First-principles data

The neutral Hf vacancy (site 1 of 3) in Hf₃S₂Se₂Te₂ (C2, #5) (27-atom simulation cell, with respect to the elemental phases) was studied in optB88-vdW (remark: doubtful: it includes the strain energy of another functional's geometry), where its formation energy equals 5.56 eV.

the ZnCr₄V₅ (110) surface (P4/mmm, #123) (d_slab = 8.2 Å) was studied in DFT-r2SCAN, where its surface energy γ equals 2.89 J m-2.

Within DFT (LDA), Ga₂CrSb₂ (Ibam, #72) is found to have a total magnetic moment per atom of 0.38 Bohr magnetons per atom.

the Cu₅Pt₄ (001) surface (I4/mmm, #139) (d_slab = 3.8 Å) was studied in GAM, where its D(E) averaged from about 0.2 eV below to about 0.2 eV above EF equals 0.831 states/eV per atom.